DFT results

Rb2HgSnSe4 (I-42m) by an optimally tuned hybrid (PBE-based) -> tuned fraction of short-range exact exchange 31.2 %, position variance ⟨r²⟩ − ⟨r⟩² of the tuning Wannier function 2.52 Å²
CuCdVO4 (Cmcm) by an optimally tuned hybrid (PBE-based) -> tuned fraction of short-range exact exchange 26.0 %, position variance ⟨r²⟩ − ⟨r⟩² of the tuning Wannier function 2.41 Å²